DFT results

| Crystal | Space group | Case | Theory | Remark | Result |
|---|---|---|---|---|---|
| InAlS3 | Cmc21 | - | DFT (LDA) | - | directionally averaged hole effective mass (harmonic mean) 0.972 mₑ |
| ScCo2NiC | P4/mmm | neutral Sc_Ni, 30 atoms per supercell | hybrid DFT (HSE06) | - | DOS near E_F (about ±0.4 eV) 0.253 states/eV per atom |
| CaIrFeGe2 | I-4m2 | Zn substituting for Fe, 1 in 5 | PET-OMat-S (machine-learned potential) | - | substitutional energy 0.30 eV |
| ZrTa2Si2 | P4/mbm | W substituting for Zr, 1 in 6 | DFT-PBEsol | - | DOS near E_F (about ±0.4 eV) 0.427 states/eV per atom |
| H3OBr | - | neutral V_H in a sheet, 35 atoms per supercell | hybrid DFT (HSE06) | - | out-of-plane distance between the outermost atoms 1.526 Å; average outward breathing displacement of the defect's nearest neighbours -0.530 Å; maximum change in position of a host atom 0.606 Å |
| Pt2Sn3 | P63/mmc | Ge substituting for Pt, 6.25% Ge | DFT (r2SCAN) | - | a 4.403 Å; c 13.01 Å; mean dopant–neighbour distance over the 8 closest atoms 2.889 Å; ΔV/V (per-atom volumes) 1.159 % |
| CaAu2In2 | P-1 | - | DFT (r2SCAN) | - | DOS near E_F (about ±0.4 eV) 0.294 states/eV per atom |
| TiNbGaC | P63mc | - | DFT-PBEsol | - | DOS near E_F (about ±0.4 eV) 0.334 states/eV per atom |
| Sr3Ga2Al2 | C2/m | Tl_Al, 1/8 substitution | hybrid DFT (HSE06) | - | substitutional energy 0.00 eV |
| In6P2As3Sb | P3m1 | N_P (site 1 of 2), 1/6 substitution | r2SCAN+SOC | - | DOS near E_F (about ±0.4 eV) 0.408 states/eV per atom |
| FeCoNi2Pt4 | I4/mmm | - | DFT-PBEsol | - | formation energy from the elements -0.13 eV per atom |
| MgInBr3 | Pnma | Te_Br (1-fold site), x_Te = 8.33% | DFT (LDA) | doubtful | total magnetization of the cell 0.400 μ_B; largest local magnetic moment (spin contribution) 0.128 μ_B |
| CrTi2MoN4 | P3m1 | Fe_Cr, 1/4 substitution | DFT-PBEsol | - | DOS near E_F (about ±0.4 eV) 0.556 states/eV per atom; spin polarisation of the electronic states near the Fermi level 4.07 %; total magnetization of the cell 3.89 μ_B; largest local magnetic moment (spin contribution) 2.678 μ_B |
| Ti2PtGe2 | P4/mbm | - | hybrid DFT (HSE06) | - | calculated E_g 0.00 eV |
| Sc3Zn2In | P4/mmm | W substituting for Sc (8-fold site), 1 in 12 | DFT (r2SCAN) | - | a 3.327 Å; c 10.41 Å; mean dopant–neighbour distance over the 8 closest atoms 2.748 Å; ΔV/V (per-atom volumes) -2.631 % |
| Cu2HfS3 | P21/m | - | B1WC | - | median photon energy hν for optical transitions 5.203 eV |